HfZrO4 (Pc), Rh on Hf's site, net spin 1 μB at charge -2 and 0 μB at charge -3, in a metastable form at charge -3
functional: HISS
remark: a lower electronic state was found; one vibration describes it poorly; the host also self-traps holes; such values missed their lab check
spectral width of the emission at T = 0 K (h⁺ capture, initial q = -3): 0.50 eV